{"compound": "Ir₆VTi", "space_group": "#187", "method": "DFT (r2SCAN)", "formation energy from the elements [eV per atom]": -0.64}